layer-ordered yttrium-substituted ZrO2 in the polar oIII phase (Pca2_1, 12.5 cat.% dopant filling consecutive cation planes in turn normal to a, compensated by V_O on 3.12% of the O sublattice), stress-free Zr28Y4O62 supercell, uniform polarization switching through the Pbcm phase, oxygen passing through the cation planes
functional: r2SCAN meta-GGA
remark: the same calculation in r2SCAN+rVV10 missed its lab check; the polar phase is strongly distorted; includes an atom's hop to another site; real films switch at far lower fields
intrinsic coercive field for forward switching, from the steepest slope of the energy path: 18.4 MV/cm
intrinsic coercive field for backward switching, from the steepest slope of the energy path: 16.3 MV/cm

Ga-doped wurtzite Al0.67Sc0.33N with Ga on 16.7% of cation sites, +2% biaxially strained (0001) film, disorder represented by a single Al24Sc16Ga8N48 SQS, concerted polarization flip through the flat-layered hexagonal structure
functional: r²SCAN+rVV10
remark: this method missed its lab check; real films switch at far lower fields
intrinsic coercive field for forward switching, from the steepest slope of the energy path: 16.4 MV/cm
intrinsic coercive field for backward switching, from the steepest slope of the energy path: 16.3 MV/cm

Y-doped polar orthorhombic HfO2 (Pca2₁) with Y on 6.25% of cation sites, compensating vacancies on 1.56% of O sites, and the dopants filling adjacent cation planes normal to b in turn, Hf30Y2O63 cell, zero applied stress, homogeneous P reversal with polar → spacer and spacer → polar layer transformation
functional: r2SCAN meta-GGA
remark: the same calculation in r2SCAN+rVV10 missed its lab check; another path to the same state is lower; real films switch at far lower fields
intrinsic coercive field for forward switching, from the steepest slope of the energy path: 16.1 MV/cm
intrinsic coercive field for backward switching, from the steepest slope of the energy path: 13.8 MV/cm

polar orthorhombic (Pca21) Hf0.5Zr0.5O2 with Sc on 6.25% of the cation sites and compensating vacancies on 1.56% of the O sites, (111) film at +3% biaxial strain, one quasi-random Hf15Zr15Sc2O63 cell, uniform polarization reversal through the tetragonal structure
functional: r²SCAN+rVV10
remark: this method missed its lab check; real films switch at far lower fields
intrinsic coercive field for forward switching, from the steepest slope of the energy path: 4.4 MV/cm
intrinsic coercive field for backward switching, from the steepest slope of the energy path: 4.6 MV/cm

polar orthorhombic (Pca21) ZrO2 with Ca on 3.12% of the cation sites and compensating vacancies on 1.56% of the O sites, (111) film at +1% biaxial strain, one quasi-random Zr31CaO63 cell, uniform polarization reversal through the tetragonal structure
functional: DFT-LDA
remark: the same calculation in r2SCAN+rVV10 missed its lab check; real films switch at far lower fields
intrinsic coercive field for forward switching, from the steepest slope of the energy path: 6.6 MV/cm
intrinsic coercive field for backward switching, from the steepest slope of the energy path: 6.3 MV/cm

polar orthorhombic Hf0.5Zr0.5O2 (space group 29) with cation-site Ga at 6.25% and compensating O vacancies on 1.56% of the O sublattice, (111)-oriented film at +1% epitaxial strain, biaxial, one Hf15Zr15Ga2O63 special quasirandom structure, uniform switching through the t-phase
functional: DFT-LDA
remark: the same calculation in r2SCAN+rVV10 missed its lab check; the tetragonal structure is distorted; real films switch at far lower fields
intrinsic coercive field for forward switching, from the steepest slope of the energy path: 8.0 MV/cm
intrinsic coercive field for backward switching, from the steepest slope of the energy path: 5.6 MV/cm

Y-doped wurtzite Al0.75Sc0.25N with Y on 16.7% of cation sites, 0% biaxially strained (0001) film, disorder represented by a single Al28Sc12Y8N48 SQS, concerted polarization flip through the flat-layered hexagonal structure
functional: DFT-LDA
remark: the same calculation in r2SCAN+rVV10 missed its lab check; real films switch at far lower fields
intrinsic coercive field for forward switching, from the steepest slope of the energy path: 18.7 MV/cm
intrinsic coercive field for backward switching, from the steepest slope of the energy path: 19.5 MV/cm

polar o-HfO2 with 18.8% of the cations replaced by Ce, fully relaxed, one Hf26Ce6O64 SQS, uniform shift-across (SA) switching path through Pbcm, O passing through the cation planes
functional: DFT (PBEsol)
remark: the same calculation in r2SCAN+rVV10 missed its lab check; real films switch at far lower fields
intrinsic coercive field for forward switching, from the steepest slope of the energy path: 16.0 MV/cm
intrinsic coercive field for backward switching, from the steepest slope of the energy path: 15.3 MV/cm

polar orthorhombic HfO2 (space group 29) with cation-site Ca at 3.12% and compensating O vacancies on 1.56% of the O sublattice, +1% biaxially strained (111) film, disorder represented by a single Hf31CaO63 SQS, concerted polarization flip, polar and spacer layers exchanging roles
functional: r2SCAN meta-GGA
remark: the same calculation in r2SCAN+rVV10 missed its lab check; another path to the same state is lower; real films switch at far lower fields
intrinsic coercive field for forward switching, from the steepest slope of the energy path: 12.5 MV/cm
intrinsic coercive field for backward switching, from the steepest slope of the energy path: 10.9 MV/cm

polar orthorhombic Hf0.5Zr0.5O2 (space group 29) with cation-site Ba at 3.12% and compensating O vacancies on 1.56% of the O sublattice, no applied stress, Zr16Hf15BaO63 quasirandom supercell (one configuration), homogeneous reversal via polar-spacer layer interchange
functional: r²SCAN+rVV10
remark: this method missed its lab check; real films switch at far lower fields
intrinsic coercive field for forward switching, from the steepest slope of the energy path: 12.0 MV/cm
intrinsic coercive field for backward switching, from the steepest slope of the energy path: 10.4 MV/cm

wurtzite GaN with Mg on 16.7% of the cation sites and Hf on 16.7% of the cation sites, stress-free, one quasi-random Ga32Mg8Hf8N48 cell, uniform polarization reversal through the layered hexagonal structure
functional: r²SCAN+rVV10
remark: this method missed its lab check; real films switch at far lower fields
intrinsic coercive field for forward switching, from the steepest slope of the energy path: 21.8 MV/cm
intrinsic coercive field for backward switching, from the steepest slope of the energy path: 22.6 MV/cm

polar orthorhombic (Pca21) ZrO2, (111) thin film, -2% biaxial misfit strain, collective polarization reversal with O²⁻ moving across the cation layers, via space group Pbcm
functional: r²SCAN+rVV10
remark: this method missed its lab check; real films switch at far lower fields
intrinsic coercive field for forward switching, from the steepest slope of the energy path: 12.6 MV/cm
intrinsic coercive field for backward switching, from the steepest slope of the energy path: 12.6 MV/cm

polar Pca2₁ phase of Hf0.5Zr0.5O2 with 12.5 cat.% La and 12.5 cat.% Ta, stress-free, one Hf12Zr12La4Ta4O64 SQS, homogeneous ferroelectric reversal along the tetragonal-mediated path
functional: DFT (PBEsol)
remark: the same calculation in r2SCAN+rVV10 missed its lab check; the polar phase is strongly distorted; real films switch at far lower fields
intrinsic coercive field for forward switching, from the steepest slope of the energy path: 5.9 MV/cm
intrinsic coercive field for backward switching, from the steepest slope of the energy path: 9.0 MV/cm

polar o-HfO2 with 18.8% of the cations replaced by Ti, stress-free, one Hf26Ti6O64 SQS, homogeneous ferroelectric reversal along the tetragonal-mediated path
functional: r2SCAN meta-GGA
remark: the same calculation in r2SCAN+rVV10 missed its lab check; the tetragonal structure is distorted; real films switch at far lower fields
intrinsic coercive field for forward switching, from the steepest slope of the energy path: 17.1 MV/cm
intrinsic coercive field for backward switching, from the steepest slope of the energy path: 15.0 MV/cm

Lu-doped wurtzite AlN with Lu on 16.7% of cation sites, -3% biaxially strained (0001) film, disorder represented by a single Al40Lu8N48 SQS, concerted polarization flip through the flat-layered hexagonal structure
functional: r²SCAN+rVV10
remark: this method missed its lab check; real films switch at far lower fields
intrinsic coercive field for forward switching, from the steepest slope of the energy path: 48.6 MV/cm
intrinsic coercive field for backward switching, from the steepest slope of the energy path: 48.4 MV/cm

polar orthorhombic HfO2 (space group 29) with cation-site Mg at 3.12% and compensating O vacancies on 1.56% of the O sublattice, (111)-oriented film at +1% epitaxial strain, biaxial, one Hf31MgO63 special quasirandom structure, uniform switching through the t-phase
functional: r2SCAN meta-GGA
remark: the same calculation in r2SCAN+rVV10 missed its lab check; the tetragonal structure is distorted; real films switch at far lower fields
intrinsic coercive field for forward switching, from the steepest slope of the energy path: 16.0 MV/cm
intrinsic coercive field for backward switching, from the steepest slope of the energy path: 12.4 MV/cm

polar orthorhombic ZrO2 (space group 29) with cation-site Sc at 6.25% and compensating O vacancies on 1.56% of the O sublattice, (001)-oriented film at -1% epitaxial strain, biaxial, one Zr30Sc2O63 special quasirandom structure, uniform switching through the t-phase
functional: r2SCAN meta-GGA
remark: the same calculation in r2SCAN+rVV10 missed its lab check; real films switch at far lower fields
intrinsic coercive field for forward switching, from the steepest slope of the energy path: 8.3 MV/cm
intrinsic coercive field for backward switching, from the steepest slope of the energy path: 7.9 MV/cm

polar orthorhombic (space group No. 29) ZrO2 co-substituted with La (6.25% of cation sites) and Ti (3.12% of cation sites) plus compensating O-site vacancies (1.56% of O sites), stress-free, one Zr29La2TiO63 SQS, homogeneous ferroelectric reversal along the tetragonal-mediated path
functional: DFT-LDA
remark: the same calculation in r2SCAN+rVV10 missed its lab check; real films switch at far lower fields
intrinsic coercive field for forward switching, from the steepest slope of the energy path: 8.5 MV/cm
intrinsic coercive field for backward switching, from the steepest slope of the energy path: 10.2 MV/cm

wurtzite AlN with Sc on 8.33% of the cation sites, (0001) film at -2% biaxial strain, one quasi-random Al44Sc4N48 cell, uniform polarization reversal through the layered hexagonal structure
functional: DFT-LDA
remark: the same calculation in r2SCAN+rVV10 missed its lab check; real films switch at far lower fields
intrinsic coercive field for forward switching, from the steepest slope of the energy path: 42.3 MV/cm
intrinsic coercive field for backward switching, from the steepest slope of the energy path: 42.5 MV/cm

polar orthorhombic (Pca21) HfO2 with Ti on 25% of the cation sites, stress-free, one quasi-random Hf24Ti8O64 cell, uniform polarization reversal with oxygen crossing the cation planes, through Pbcm
functional: DFT-LDA
remark: the same calculation in r2SCAN+rVV10 missed its lab check; real films switch at far lower fields
intrinsic coercive field for forward switching, from the steepest slope of the energy path: 15.6 MV/cm
intrinsic coercive field for backward switching, from the steepest slope of the energy path: 15.7 MV/cm

polar orthorhombic (Pca21) HfO2, (101) film at -2% biaxial strain, uniform polarization reversal with the polar and spacer layers swapping roles
functional: r²SCAN+rVV10
remark: this method missed its lab check; real films switch at far lower fields
intrinsic coercive field for forward switching, from the steepest slope of the energy path: 12.2 MV/cm
intrinsic coercive field for backward switching, from the steepest slope of the energy path: 12.2 MV/cm

polar o-ZrO2 co-doped with cation-site Y (3.12%) and anion-site F (1.56%), fully relaxed, one Zr31YO63F SQS, uniform shift-across (SA) switching path through Pbcm, O passing through the cation planes
functional: DFT-LDA
remark: the same calculation in r2SCAN+rVV10 missed its lab check; real films switch at far lower fields
intrinsic coercive field for forward switching, from the steepest slope of the energy path: 14.3 MV/cm
intrinsic coercive field for backward switching, from the steepest slope of the energy path: 14.3 MV/cm

Zn and Ta co-doped wurtzite GaN (33.3% and 16.7% of cation sites, respectively), zero pressure, single Ga24Zn16Ta8N48 SQS realization, uniform (no nucleation or domain walls) switching through the layered hexagonal structure
functional: r2SCAN meta-GGA
remark: the same calculation in r2SCAN+rVV10 missed its lab check; real films switch at far lower fields
intrinsic coercive field for forward switching, from the steepest slope of the energy path: 18.8 MV/cm
intrinsic coercive field for backward switching, from the steepest slope of the energy path: 22.8 MV/cm

polar orthorhombic (Pca21) HfO2 with Ba on 6.25% of the cation sites and compensating vacancies on 3.12% of the O sites, stress-free, one quasi-random Hf30Ba2O62 cell, uniform polarization reversal with oxygen crossing the cation planes, through Pbcm
functional: r²SCAN+rVV10
remark: this method missed its lab check; real films switch at far lower fields
intrinsic coercive field for forward switching, from the steepest slope of the energy path: 17.7 MV/cm
intrinsic coercive field for backward switching, from the steepest slope of the energy path: 17.8 MV/cm